{"compound": "a-In–Ga–Zn–O with cation ratio In:Ga:Zn = 5:1:6", "system": "O atom (bonded to 1 In and 3 Zn; 3.64 Å from the defect) at an O vacancy (charge +2; the missing O was bonded to 2 In and 1 Ga; nearest metals In at 2.2 Å, Ga at 2.5 Å, Zn at 3.2 Å, Zn at 3.3 Å and In at 3.3 Å)", "method": "LAK on r2SCAN geometries", "remark": "such values missed their lab check; a learned potential made the glass; includes a lasting rearrangement of the glass; the sign means little, as η is near 1", "nuclear quadrupole coupling constant C_Q of ¹⁷O [MHz]": 1.88}
{"compound": "the gas-phase dissociation TeHCl → TeH + Cl", "method": "B2GP-PLYP-D3(BJ)//ωB97X-D3(BJ)", "remark": "not checked against measurements", "bond dissociation energy (BDE) at 0 K [eV]": 2.40}
{"compound": "MgO", "system": "vacancy on the Mg sublattice (V_Mg), charge 0, spin 1, about D4h symmetry, nucleus: O with 5 Mg at 2.14 to 2.23 Å, with the most spin, mean of 2 alike", "method": "HSE06 hybrid DFT", "remark": "HSE06, which gave the structure, may spread the hole too far", "principal component of A(¹⁷O) with the smallest absolute value [MHz]": 34.9, "intermediate-magnitude principal value of the ¹⁷O hyperfine tensor [MHz]": 34.9, "largest-magnitude principal value of the ¹⁷O hyperfine tensor [MHz]": -140, "core-polarization contribution to the ¹⁷O isotropic hyperfine coupling constant [MHz]": 48.9}
{"compound": "gas-phase reaction IrHF5 → IrF4 + HF", "method": "ωB97M-V//PBE0-D3(BJ)", "remark": "not checked against measurements", "reaction enthalpy ΔH_r at T = 298 K [kJ mol⁻¹]": -211.8, "reaction Gibbs free energy at 298 K and 1 bar [kJ mol⁻¹]": -254, "reaction Gibbs free energy at 500 K and 1 bar [kJ mol⁻¹]": -282, "reaction Gibbs free energy at 700 K and 1 bar [kJ mol⁻¹]": -310}